Computed values

Formula  Space group  Theory  CIELAB lightness L*  CIELAB a*  CIELAB b*  Colour coordinate C* (CIELAB)
Nb2AuN  Cmcm  r²SCAN  80  1  4  4
tetragonal Zr-Fe-Zn compound Zr2FeZn  P4/mmm, tetragonal  r²SCAN  76  0.00  -1  1
LiRh2Ga  Fm-3m  r²SCAN  73  8  -2  8
orthorhombic Sc-Cu-Ga compound Sc2Cu3Ga  Fmmm, orthorhombic  r²SCAN  78  8  9  12
Pt4Ag  R-3m  r²SCAN  87  0.00  4  4
orthorhombic Ti3AgC (titanium silver carbide)  Cmcm, orthorhombic  r²SCAN  75  1  6  6
CaGa4  I4/mmm  r²SCAN  82  0.00  -2  2
trigonal NaPuBe2H8 (sodium plutonium beryllium hydride)  P-3, trigonal  r²SCAN  39  1  -2  2
orthorhombic Ta-Nb-Ru compound TaNb2Ru5  Pbam, orthorhombic  r²SCAN  81  -1  -2  2
orthorhombic Rh-Al compound Rh5Al6  Immm, orthorhombic  r²SCAN  79  1  13  13
Ca2NiRuGe2  P-4m2  r²SCAN  73  4  6  7
Pd6SnSbTe  I4mm  r²SCAN  84  1  4  4